Simulation summary

| formula | space group | method | real relative permittivity (n² − k²) at 633 nm | imaginary dielectric function ε2(633 nm) |
|---|---|---|---|---|
| ThRh3 | Pm-3m, No. 221 | r2SCAN meta-GGA | -16 | 18 |
| Hf6CO | C2/m, No. 12 | r2SCAN meta-GGA | 0.64 | 20 |
| SrCaZn2Ga2 | P-3m1 | r2SCAN meta-GGA | -7.3 | 22 |
| BaCuMg2Se4 | Cmcm, No. 63 | r2SCAN meta-GGA | 3.8 | 1.7 |
| LaCu4AsP2 | P4/nmm | r2SCAN meta-GGA | 13 | 20 |
| CaCu5In | I-4m2, No. 119 | r2SCAN meta-GGA | -15 | 9.5 |
| Hf3Zr3NiSn2 | P-62m, No. 189 | r2SCAN meta-GGA | 0.70 | 18 |
| orthorhombic dicobalt phosphide | - | r2SCAN meta-GGA | 7.5 | 22 |
| La3Pd3Cu2 | Cmcm, No. 63 | r2SCAN meta-GGA | -3.1 | 14 |
| La4GaSe2S | P2/m, No. 10 | r²SCAN+rVV10 | -0.42 | 6.3 |
| Ho2Ni2In | P4/mbm, No. 127 | r2SCAN meta-GGA | -3.8 | 19 |
| super-Cmcm indium monoantimonide | - | r²SCAN+rVV10 | -9.7 | 42 |
| MgSn3 | Pm-3m, No. 221 | r2SCAN meta-GGA | -35 | 13 |
| YIn2 | I4_1/amd, No. 141 | r2SCAN meta-GGA | -8.9 | 24 |
| HfCuAl | Imma, No. 74 | r2SCAN meta-GGA | -5.7 | 16 |
| SrLa2B18 | P4/mmm, No. 123 | r2SCAN meta-GGA | 4.8 | 1.1 |
| Sc4Ir2Al | R-3m, No. 166 | r2SCAN meta-GGA | 4.8 | 13 |
| IrS4 | P2_1/c, No. 14 | r²SCAN+rVV10 | 8.6 | 4.9 |
| ordered AuIn1.5Ga4.5 | Immm, No. 71 | r2SCAN meta-GGA | -33 | 35 |
| YNi4B2 | P4_2/mnm, No. 136 | r2SCAN meta-GGA | -7.6 | 21 |
| Sc2Mg2Cu3 | R-3m | r2SCAN meta-GGA | -7.0 | 12 |
| Pd4GaBi | Pmna | r2SCAN meta-GGA | -5.5 | 18 |
| Hf2Ti3Si4 | P2_1/c, No. 14 | r2SCAN meta-GGA | 5.6 | 18 |
| UNi2Ge2 | I4/mmm, No. 139 | r2SCAN meta-GGA | -0.42 | 15 |
| Nb2Co2Ir | P4/mbm | r2SCAN meta-GGA | 9.2 | 28 |
| MgHfPdAu | F-43m, No. 216 | r2SCAN meta-GGA | -4.5 | 6.1 |
| KCu4S3 | P4/mmm, No. 123 | r2SCAN meta-GGA | 4.9 | 1.0 |
| ZrTi2Ge | Cmcm, No. 63 | r2SCAN meta-GGA | 0.47 | 18 |
| MgZrPtZn | F-43m, No. 216 | r2SCAN meta-GGA | 1.5 | 16 |
| Mg8Rh2Pt | C2/m | r2SCAN meta-GGA | -6.8 | 14 |
| IrAgB | Fdd2, No. 43 | r2SCAN meta-GGA | 9.3 | 19 |
| Y2FeAuC | P4/mmm, No. 123 | r2SCAN meta-GGA | 6.2 | 18 |